Q: What does LAK on r2SCAN geometries give for an O atom (neighbours Ga at 1.81 Å (which has 4 O), In at 2.07 Å (5 O), In at 2.14 Å (4 O); 4.47 Å from the defect) at an O vacancy holding one H (charge 0; as H on metal; the missing O was bonded to 2 In and 1 Zn; nearest metals In at 2.0 Å, Zn at 2.1 Å, In at 2.6 Å, Ga at 3.2 Å and Ga at 3.3 Å) in InGaZnO4 quenched into the amorphous state at 270 K ps⁻¹ (remark: a learned potential made the glass; it may ionize in a larger cell; this form is never the stable one in HSE06)?
A: The site-projected s spin magnetisation (PAW sphere) is 0.007 electrons and the p component of the local spin magnetization in the PAW sphere is 0.036 electrons.

Task: estimate the LAK on r2SCAN geometries result for a Ga atom (neighbours O at 1.86, 1.87, 1.89 and 1.94 Å; nearest metal Ga at 2.86 Å; 1.79 Å from the defect) at an O vacancy with one H 2.9 Å away (charge 0; as H on metal; the missing O was bonded to 3 Ga; the metals nearest to the vacant site are Ga at 1.7 Å, Ga at 1.8 Å, Ga at 2.2 Å, Ga at 3.4 Å and Ga at 3.4 Å) in amorphous oxide of Ga and Zn in the atomic ratio 5:1 (remark: a learned potential made the glass; this form is never the stable one in HSE06).
Answer: site-projected s spin magnetisation (PAW sphere) 0.012 electrons, p component of the local spin magnetization in the PAW sphere 0.027 electrons and local d spin magnetization in the PAW sphere 0.020 electrons

Q: What does r²SCAN give for a Ga atom (neighbours O at 1.83, 1.84 and 1.91 Å; H at 1.58 Å; nearest metal Ga at 3.04 Å; 1.58 Å from the defect) at an O vacancy with one H 3.4 Å away (charge 0; as H on metal; the missing O was bonded to 3 Ga; the metals nearest to the vacant site are Ga at 2.2 Å, Ga at 2.4 Å, Ga at 2.6 Å, Ga at 3.1 Å and Ga at 3.3 Å) in a-Ga2O3 (remark: a learned potential made the glass; this form is never the stable one in HSE06)?
A: The site-projected s spin magnetisation (PAW sphere) is 0.001 electrons, the p component of the local spin magnetization in the PAW sphere is 0.008 electrons and the local d spin magnetization in the PAW sphere is 0.000 electrons.

Task: estimate the HSE06 on r2SCAN geometries result for a Ga atom (neighbours O at 1.81, 1.89 and 1.90 Å; H at 1.61 Å; nearest metal In at 3.02 Å; 1.61 Å from the defect) at an O vacancy holding one H (charge 0; as H on metal; the missing O was bonded to 2 In and 2 Ga; nearest metals In at 1.8 Å, Ga at 2.1 Å, In at 2.5 Å, Ga at 2.9 Å and In at 3.0 Å) in amorphous oxide of In and Ga in the atomic ratio 2:1 (remark: a learned potential made the glass; it may ionize in a larger cell; this form is never the stable one in HSE06).
Answer: site-projected s spin magnetisation (PAW sphere) 0.018 electrons, p component of the local spin magnetization in the PAW sphere 0.030 electrons and local d spin magnetization in the PAW sphere 0.003 electrons